DFT results

[GGA-PBEsol] hexagonal tantalum nitride (P-6m2), WC prototype, tensile loading in the [2-1-10] direction at fixed hydrostatic pressure P = 8 GPa, other stresses relaxed, stress and strain referenced to equilibrium at P: true stress at 1% tensile strain = 5.95 GPa, true stress at 2.5% tensile strain = 14.4 GPa, true stress at 5% tensile strain = 27.2 GPa, true stress at 7.5% tensile strain = 38.1 GPa, true stress at 10% tensile strain = 47.0 GPa, true stress at 12.5% tensile strain = 54.2 GPa
[rev-vdW-DF2//r2SCAN+rVV10] otherwise H-terminated 4H-SiC(0001) with bilayer steps, reaction C2H4(g) → C2H4* (addition to dangling bonds; one C atom bonds to each site) at an atom of a step's edge and a top atom bonded to it (bare C and bare Si), lateral cell area of 2.62 nm² (remark: not checked against measurements): pre-reaction adsorption energy, negative when bound = -0.57 eV, reaction energy relative to the separated reactants = -2.38 eV
[PBEsol + defect scattering theory] tetragonal HfAl3 (I4/mmm), Al self-interstitial (Al_i), Al3Ti-type structure (remark: not checked against measurements; a host atom left its site as it relaxed; another form has nearly the same energy): Δρ0,avg/c in the dilute limit = 5.63 μΩ cm per at.%
[optB88-vdW//r2SCAN+rVV10] clean TiN(100) surface, reaction [C2H5S]* + Ru(tmm)(CO)3 → [C2H5S]Ru(tmm)(CO)2* + CO (Ru(tmm)(CO)3 = tricarbonyl(trimethylenemethane)ruthenium) at a full inhibitor layer of ethanethiol (bound by EtSH → C2H5S* + ½ H2; 5.0 per nm²), less one molecule per cell,, slab cell with a surface area of 1.78 nm² (remark: not checked against measurements; the separated products may be too high): ΔE, separated reactants → separated products = 0.29 eV
[binary-encounter-Bethe (BEB) theory on Hartree-Fock orbitals with an ωB97M-V threshold] gaseous AlH3(NEtMe2), name: (ethyldimethylamine)trihydridoaluminium (DMEAA) (remark: not checked against measurements): electron-impact ionization rate constant (Maxwellian EEDF, Te = 2 eV) = 5.1e-16 m³/s, electron-impact ionization rate constant (Maxwellian EEDF, Te = 3 eV) = 3.9e-15 m³/s, electron-impact ionization rate constant (Maxwellian EEDF, Te = 5 eV) = 2.4e-14 m³/s, electron-impact ionization rate constant (Maxwellian EEDF, Te = 10 eV) = 1.2e-13 m³/s
[PBE0-D3(BJ)//ωB97X-D3(BJ)] gas-phase dissociative ionization e⁻ + HfCp(NH2)2 → HfCp(NH2)⁺ + NH2 + 2 e⁻ (remark: not checked against measurements): thermodynamic threshold (T = 0 K) = 10.23 eV
[PBEsol ΔSCF on r2SCAN+rVV10 geometries] α-cristobalite SiO2 (101) with silanol number αOH = 4.9 nm⁻² (single silanols), surface O atom (bonded to H, and to C of the adsorbate; donating an H bond to O; 0.5 Å above the adsorbate-free surface's top heavy atom) beside reacted HNCO (turned into CH2NO2 (with OH from the slab, on Si)), at a coverage of 0.61/nm² (remark: its lab check passed, but had no case like this; other products may be lower): O 1s binding energy (referenced to the vacuum level of the adsorbate-free surface, calibrated to one measured line) = 539.48 eV, O 1s BE shift from the substrate signal = 1.53 eV
[HSE] anatase titanium dioxide (I41/amd), N atom occupying an O lattice site (N_O), charge 0, spin 1/2, about C2v symmetry, nucleus: O with 3 Ti at 1.91 to 1.97 Å, 3.83 Å from the atom with the most spin, mean of 2 alike (remark: this charge is never the stable one): smallest-magnitude principal value of the ¹⁷O hyperfine tensor = 1.46 MHz, intermediate-magnitude principal value of the ¹⁷O hyperfine tensor = 1.73 MHz, oxygen-17 hyperfine interaction tensor eigenvalue farthest from zero = 2.42 MHz, core-polarisation term of the isotropic ¹⁷O HFCC = -0.02 MHz
[HSE06//r2SCAN+rVV10] GaAs(110) (initially clean) + 2.2 HF(ads) per nm², A = 1.35 nm² per surface cell (remark: r2SCAN+rVV10 missed its lab check on level shifts): VBM of the upper half of the slab vs. vacuum = -5.96 eV, vacuum-referenced CBM projected on the upper half of the slab = -4.14 eV
[r2SCAN+rVV10 on rev-vdW-DF2 geometries] pristine Cu2O(111), ordered monolayer of the carboxylic acid C13H23F3O2 (R-COOH → RCOO* + H*, R = 12,12,12-trifluorododecyl, H* on a surface anion), 2-molecule cell, 2.15 molecules/nm² (remark: this kind of calculation missed its lab check; such changes were mostly too negative; a non-stoichiometric surface may be more stable; protons moved, so the layer isn't quite the equation's product; includes a rearrangement of the surface): work function shift ΔΦ on coating (vacuum-level step, excluding band bending) = -0.59 eV
[HSE06+rVV10 on r2SCAN+rVV10 geometries] single Cd atom on freestanding monolayer 1H-WSe2 with a V_W defect, adatom arriving from the upper side, at its relaxed position, 80-atom periodic layer: absolute HOMO level on the vacuum scale, atom side = -5.32 eV, lowest unoccupied level relative to vacuum on the atom side = -4.69 eV
[RPBE] Ru segregated to the coincidence interface between Cu(111) and C-terminated 3C-SiC(-1-1-1), area per solute 0.72 nm², supercell with 13:9 surface cells, rotation angle 13.9°, in-plane strains in SiC of -1.4% and -1.4% (remark: not checked against measurements; an idealized interface, with no sites tried inside the SiC): impurity segregation energy from substitutional solution in bulk copper, energetically most favourable site (negative if bound) = -0.19 eV
[r2SCAN+rVV10] Pt_5 cluster adsorbed on Cu(100), minimum-energy configuration found, non-reacted with the surface (remark: this method missed its lab check; a larger cell may hold a lower, longer shape): energy released per atom when isolated adatoms aggregate into the cluster (positive if exothermic) = 0.37 eV, detachment energy of one atom to an isolated adatom = 0.72 eV, ΔE per atom relative to bulk metal = 0.33 eV, per-atom atomisation energy of the adsorbed cluster into gas-phase atoms, leaving the clean slab = 5.78 eV, fragmentation energy into adsorbed clusters of 3 and 2 atoms = 0.67 eV
[DFT-LDA] monoclinic (P21/c) ZrO2 with Mn on 3.12% of the cation sites and compensating vacancies on 1.56% of the O sites, stress-free, one quasi-random Zr31MnO63 cell: mean strain-clamped static permittivity, electronic plus ionic = 19.3, lowest principal low-frequency permittivity at constant strain, electronic plus ionic = 16.1, intermediate principal static dielectric constant at constant strain = 20.1, largest principal static dielectric constant at fixed strain = 21.6
[r2SCAN+rVV10] wurtzite GaN alloyed with Sb at 33.3% of the cation sites, relaxed lattice parameters and positions (zero stress), one Ga32Sb16N48 SQS, no configurational averaging: unit-cell volume per cation site = 26.22 Å^3, axial ratio = 1.697, mean u parameter = 0.3690
[ωB97M-V//ωB97X-D3(BJ)] gas-phase dissociation Hf(OiPr)4⁻ → Hf(OiPr)3⁻ + OiPr (remark: not checked against measurements; the ion is at best metastable): ΔE_diss(0 K) = 4.21 eV